dissociation of adsorbed (CH₃)₃CNH₂ into adsorbed CH₃C(CH₂)(CH₃)NH₂ and H on Mo(110) with 2.3 preadsorbed Cp ligands per nm², supercell area of 1.75 nm² by harmonic transition-state theory on rev-vdW-DF2 (remark: this method missed its lab check on clean surfaces' barriers; may be too fast, as any rise to the separated fragments isn't counted) → log10(k_f/s⁻¹) at 200 °C 6.2, log10(k_f/s⁻¹) at 300 °C 7.3, log10(k_f/s⁻¹) at 400 °C 8.1
ZnF₂ surface with (110) orientation, ligand transfer F* + AlCl2(CH3) → Cl* + AlFCl(CH3), which hands Cl to a top Zn atom (originally bonded to 5 F), 1.65 nm² supercell by RPBE//r2SCAN+rVV10 (remark: r2SCAN+rVV10 missed its lab check on barriers; no saddle was found) → intrinsic activation energy (relative to the adsorbed reactant) 0.69 eV
bilayer of GaSe-type Ga2SeTe (Se-Ga-Ga-Te from the bottom) on ZrSe2 sliding from AbC AbbA to AbC BccB stacking, anion positions in capital letters, lowest plane first, strained to remove the lattice mismatch by LDA (remark: not checked against measurements; rough, as the gap is nearly or fully closed; the LDA lacks long-range dispersion) → interlayer binding energy (in AbC AbbA stacking) 12.44 meV/Å²
fluorinated MgO(111), with 13.1 bridging F per nm², recoil ejection of MgF3 from the surface, kick along the outward normal to the group MgF3 as a whole with ligands that it shared with its neighbours, which has 3 Mg-O and 6 F-Mg bonds to the surface and whose Mg lies 0.96 Å below the highest atom, 0.91 nm² cell at 0 K by r²SCAN → mean length of its Mg–O bonds with the surface prior to the kick 2.10 Å, mean length of its F–Mg bonds with the surface prior to the kick 1.96 Å, mean Mg–F bond distance within the group prior to the kick 1.96 Å, net Bader charge on the group before the kick -0.90 e, q(Mg) of the kicked atom (Bader partitioning, before recoil) 1.68 e, mean Bader charge on the bonded Mg neighbors before the kick 1.68 e
gaseous V(NEtMe), name: (ethylmethylamido)vanadium by G0W0@ωB97X-D3(BJ)//ωB97X-D3(BJ) (remark: not checked against measurements) → binding energy of occupied level 13 counted down from the HOMO, degenerate levels counted once 19.1 eV, binding energy of occupied level 14 counted down from the HOMO, degenerate levels counted once 21.1 eV, binding energy of occupied level 15 counted down from the HOMO, degenerate levels counted once 23.8 eV, binding energy of occupied level 16 counted down from the HOMO, degenerate levels counted once 26.9 eV
otherwise adsorbate-free GaAs(110) surface, reaction CH3* → CH2* + H* (decomposition of an adsorbed fragment; the group's H moves to a surface Ga atom that is two bonds from its site, and its C atom bonds to a surface As atom that is bonded to its site) at two bonded surface atoms (Ga-CH3 and As-H), 1.35 nm² supercell by r2SCAN+rVV10 → QTAIM (Bader) charge of the reacting As atom at the transition state -0.24 e, QTAIM (Bader) charge of the reacting C atom at the transition state -0.38 e, QTAIM (Bader) charge of the reacting H atom at the transition state -0.31 e
the aqueous oxidation of the Si-Si bond of SiH2-Si on an edge of a ten-atom cage cut from silicon and capped with H, as on a (100) face (a cluster model of silicon) by ClO⁻, 3 further explicit waters, etchant at 1 mol/L, multistep oxidation by ωB97M-V/SMD//B3LYP-D4 (remark: this method missed its lab check; the change with temperature is unreliable; only the oxidant's O transfer was searched, and its Cl transfer may be much faster) → Gibbs free energy of activation ΔG‡ at 80 °C for the greatest climb from the reactants or any previously reached minimum 71.5 kJ mol⁻¹, lg(k/s⁻¹) per bond from Eyring theory at 80 °C and c(etchant) = 1 mol/L 2.3
single palladium adatom at the B-type step edge, with its triangular microfacet, on rhodium (111) by PBEsol → energy at the lower step edge relative to the terrace -0.828 eV
NiSi (nickel monosilicide) in Pnma, orthorhombic, freestanding 3 nm (010) film, slab of 18 atomic layers, ordered N adlayer (3.5 atoms/nm²) on the top surface, 300 K, transport along [001] by PBEsol on rescaled r2SCAN geometries (remark: not checked against measurements) → Sharvin conductance per unit width with E_F shifted by -0.2 eV 13.1 G₀/nm, Sharvin conductance per unit width with E_F shifted by -0.1 eV 13.7 G₀/nm, Sharvin conductance per unit width with E_F shifted by +0.1 eV 14.0 G₀/nm, Sharvin conductance per unit width with E_F shifted by +0.2 eV 14.7 G₀/nm
alpha-quartz SiO2 in P3221, C on Si's site next to interstitial Na, charge 0, spin 1/2, about C1 symmetry, nucleus: Si with 4 O at 1.61 to 1.62 Å, 2.9 Å from the atom with the most spin by r2SCAN on HSE06 geometries (remark: the isotropic part lacks core polarization) → A_iso(²⁹Si) -54.2 MHz, axial component b of the ²⁹Si hyperfine tensor (A∥ = a + 2b) -3.83 MHz
a-InGaZnO₄ (6.9 OH/nm²), band of the O-H stretch of hydrogen-bonded OH bonded to two Zn (one mode per cell) at the reacting site after the step O-SiH2(NEt2)* + H2O → O-SiH2(OH)* + HNEt2 (earlier: SiH2(NEt2)2 binds at O-H and loses NEt2 as HNEt2), 1.2 nm² surface cell by rev-vdW-DF2 (remark: one small patch, and a learned potential made the glass; the product may have lower forms) → average length of the stretching bonds 0.983 Å
RuTi in Pm3̄m, cubic, vacancy-mediated migration of zirconium, substitutional on the Ti site, paired with V_Ti by RPBE on r2SCAN geometries (remark: the same calculation in r2SCAN missed its lab check; an upper bound) → Q at fixed vacancy concentration 2.30 eV
In-Ga-Zn oxide (amorphous, 1:2:1 metal atomic ratio), Ga atom (neighbours O at 1.83, 1.83, 1.87 and 1.90 Å; nearest metal Ga at 3.10 Å), defect-free, melt-quenched sample 5 by r2SCAN ΔSCF (remark: not checked against measurements; a learned potential made the glass) → ΔBE(Ga 2p) relative to the Ga mean in the defect-free film 0.21 eV
amorphous LaAlO3, one Kr atom, at one cell's bottleneck, centred 1.93 Å from the nearest atom of the undisturbed glass, closest contact Kr to O 2.66 Å, at the transition state by r2SCAN+rVV10 (remark: a learned potential made the glass; bonds of the glass change) → highest harmonic normal-mode frequency of the gas species with the glass network fixed 240 cm^-1, 2nd highest harmonic normal-mode frequency of the gas species with the glass network fixed 140 cm^-1
intermediate in the aqueous cleavage of the Ge-O bond of Ge(GeH3)3-OH (a cluster model of germanium) by acid hydrolysis with H3O⁺, 3 further explicit waters, etchant at 1 mol/L, associative path; at this point: adduct by ωB97M-V/SMD//B3LYP-D4 → Wiberg bond index of the Ge–O bond to the leaving group 0.19, IAO partial charge of the central Ge 0.37 e, charge of the departing O atom in the intrinsic atomic orbital basis -0.75 e
lateral P transport along the coincidence interface of the (111) face of Cu with the Si-terminated (111) face of 3C-SiC, 13:9 coincidence cell, rotation angle 13.9°, SiC strained by -1.4% and -1.4% by PBEsol (remark: the same calculation in r2SCAN missed its lab check; an idealized interface) → relative stability of substitutional P (energy above the lowest-energy P state there) 0.00 eV, ΔE(P_Cu–V_Cu) vs. the lowest-energy P configuration there 0.94 eV, energy of the P interstitial/interstitialcy relative to the lowest-energy P configuration there 2.07 eV
unfunctionalized RuO₂(110), ordered monolayer of the carboxylic acid C19H38O2 (R-COOH → RCOO* + H*, R = octadecyl, H* on a surface anion) by optB88-vdW on rev-vdW-DF2 geometries (remark: this kind of calculation missed its lab check; r2SCAN+rVV10's magnetism here may be an artefact; at one density or more, not every molecule is bonded to the surface; at one density or more, protons moved, so the layer isn't quite the equation's product; at one density or more, without spin, though the layer may be magnetic) → surface density that minimises the energy per adsorbed molecule (2.55, 3.4 and 5.1 compared) 2.55 molecules/nm²
amorphous In-Ga-Zn oxide (In:Ga:Zn = 5:1:6), O atom (neighbours Ga at 1.89 Å (which has 4 O), In at 2.16 Å (4 O), In at 2.30 Å (5 O), In at 2.39 Å (5 O); 2.77 Å from the defect) at interstitial H (charge -1; as H on metal; nearest metals Zn at 1.6 Å, In at 2.0 Å, In at 3.3 Å, In at 3.3 Å and Zn at 3.4 Å) by LAK ΔSCF on r2SCAN geometries (remark: not checked against measurements; a learned potential made the glass; usually not the lowest form at this charge; without the cell's charged background, about 0.2 eV higher per unit of positive charge) → ΔBE(O 1s) relative to the O mean in the defect-free film 0.20 eV
W(110), with half a layer of O in threefold hollows (2×1), N atom (in C6H18HfN3; bonded to 2 C and Hf; one of 2 alike) of the adsorbed product of the step Hf(NMe2)4 → Hf(NMe2)3* + NMe2*, coverage 0.88 per nm² by r2SCAN ΔSCF on r2SCAN+rVV10 geometries (remark: not checked against measurements; the product may have lower forms) → initial-state N 1s CLS (ref.: N bonded to 2 C and Hf in gas-phase TDMAHf, work function Φ of the adsorbate-free surface added) 1.61 eV
SiI₂ adsorbed on silicon-terminated NbSi₂(101̄2) after deposition of 15.6 at./nm² of silicon, supercell area of 1.53 nm² by rev-vdW-DF2 (remark: the surface itself rearranges; the layer rearranges into a lower form than its reference; an adsorbed state may be short-lived; the layer has a lower arrangement that the search missed; the layer is metastable) → adsorbate net charge from Bader charge analysis -0.27 e, change in work function due to adsorption 0.07 eV, highest harmonic vibrational frequency of the adsorbate 338 cm^-1
In-Ga-Zn oxide (amorphous, 3:1:1 metal atomic ratio), O atom (bonded to 2 In and 1 Zn; 2.73 Å from the defect) at interstitial H (charge -1; as H on metal; nearest metals In at 1.8 Å, In at 1.9 Å, In at 3.1 Å, In at 3.3 Å and Ga at 3.4 Å) by r²SCAN (remark: such values missed their lab check; a learned potential made the glass; usually not the lowest form at this charge) → NQCC C_Q for ¹⁷O 5.39 MHz, asymmetry η_Q of the quadrupole coupling tensor 0.37
ferroelectric lithium metatantalate, platinum-on-tantalum substitution (Pt(Ta)) by DD-RSH-CAM → nearest-neighbour distance d_NN of Pt (neighbour: O), charge -3 2.01 Å, magnitude of the Pt displacement from its lattice site for defect charge -3 0.08 Å
bare Ta(110) surface, ordered monolayer of the sulfonic acid C12H26O3S (R-SO3H → RSO3* + ½ H2, R = dodecyl), 4.35 molecules/nm², 1 per cell by r2SCAN+rVV10 on rev-vdW-DF2 geometries (remark: not checked against measurements) → energy change per molecule on reaction of the gas with the uncoated surface (negative if energy is released) -3.61 eV, work function of the bare surface 5.01 eV
one Nb atom on free-standing monolayer 1H-MoS2 with O in place of both S atoms of one column, where it lands by r2SCAN+rVV10 (remark: this method missed its lab check) → out-of-plane distance from the centre plane of the sheet 2.26 Å
gaseous Cr(CO)4(PF3), name: tetracarbonyl(trifluorophosphine)chromium by binary-encounter-Bethe (BEB) theory on G0W0 levels//ωB97X-D3(BJ) (remark: not checked against measurements) → electron-impact TICS at 10 eV 0.507 Å², electron-impact TICS at 12 eV 1.07 Å², electron-impact TICS at 15 eV 1.99 Å², electron-impact TICS at 20 eV 5.29 Å², electron-impact TICS at 30 eV 12.0 Å², electron-impact TICS at 50 eV 18.7 Å²
bare Ir(111), band of the symmetric Ir-N stretch of N bonded to two C and two Ir (mixed with the skeletal bend at Si bonded to three C and Ir; one mode per cell) at the reacting site before the step SiMe3* → SiMe2* + Me* (earlier: SiMe3(NMe2) dissociates at its bond to NMe2), 1.0 nm² cell by r2SCAN+rVV10 (remark: such values missed their lab check in r2SCAN+rVV10) → ν̃_harm 316 cm^-1, vibrational wavenumber in the harmonic approximation with hydrogen exchanged for deuterium 287 cm^-1
La/Cl co-substituted polar orthorhombic ZrO₂, La at 6.25% of the cation sublattice and Cl at 3.12% of the anion sublattice, stress-free, single Zr₃₀La₂O₆₂Cl₂ special quasirandom structure, collective polarization reversal through the nonpolar tetragonal intermediate by LDA (remark: not checked against measurements) → transition-state energy for polarization switching, relative to the initial polar state 66.3 meV per formula unit, total energy change on polarization reversal with the dopant configuration frozen 29.8 meV per formula unit, c-axis spontaneous polarization, half the polarization change on switching 53.5 μC/cm2
InP (indium monophosphide), carbon at an interstitial site (Cᵢ), q = +2 by PBEsol (remark: from a small supercell, whose images affect the defect strongly) → on-site force constant of C along the softest direction 1.5 eV/Å², middle eigenvalue of the on-site force-constant matrix of C 1.5 eV/Å², C self-force constant along the stiffest principal axis 48.0 eV/Å²
monoclinic ZrO2 in P21/c, Nb on Zr's site next to interstitial O, charge 0, spin 1/2, about C1 symmetry, nucleus: Zr with 8 O at 2.07 to 2.36 Å, 2.12 Å from the atom with the most spin by HSE06 (remark: this charge is never the stable one) → ⁹¹Zr nuclear quadrupole coupling constant (NQCC) 26.2 MHz, asymmetry of the EFG tensor 0.10, integrated spin magnetization in the atom's Voronoi volume -0.018 electrons, N_s↑ − N_s↓ in the atom's PAW sphere -0.003 electrons, spin-up minus spin-down p occupation in the atom's PAW sphere -0.001 electrons, d-projected spin magnetization within the atom's PAW sphere -0.014 electrons
gas-phase dissociative electron attachment e⁻ + TaMeCl4 → TaMeCl3 + Cl⁻ by CCSD(T)//ωB97X-D3(BJ) (remark: not checked against measurements) → thermodynamic threshold energy at 0 K 0.32 eV
Ge(111):H (1 H per top Ge), etch step (*Ge)GeH2Cl + HCl(g) → *GeH + GeH2Cl2(g) (HCl breaking the last Ge-Ge back bond), cell area 1.25 nm² by r2SCAN+rVV10 → Ge–H distance of the newly created bond at the product geometry 1.54 Å
a-GaZnO (Ga:Zn = 1:2), Zn atom (with a share of the trapped electrons; neighbours O at 1.94, 2.08 and 2.15 Å; nearest metal Zn at 2.46 Å; 4.96 Å from the defect) at interstitial H (charge -1; as a hydroxyl; nearest metals Zn at 2.4 Å, Zn at 2.4 Å, Zn at 2.7 Å, Zn at 2.9 Å and Ga at 3.3 Å) by HSE06 on r2SCAN geometries (remark: such values missed their lab check; a learned potential made the glass; metals trap two of the electrons, and in HSE06 such forms are almost never as stable as charge +1; includes a lasting rearrangement of the glass) → C_Q(⁶⁷Zn) -25.0 MHz, asymmetry η_Q of the quadrupole coupling tensor 0.70